Crystal & Space group & Functional & Calculated energy band gap [eV] \\
\hline
HfNbWAl₉ & Fmm2 & HSE06 hybrid DFT & 0.00 \\